DFT results

At the HSE06 level, Ce5Hf2O12 [C2/m, No. 12] shows a max. abs. magnetic moment per Ce atom (within atomic spheres) of 0.94 μ_B.
At the HSE06 level, MgNi2Cl6 [C2/m, No. 12] shows a max. abs. magnetic moment per Ni atom (within atomic spheres) of 1.68 μ_B and a max. abs. magnetic moment per Cl atom (within atomic spheres) of 0.14 μ_B.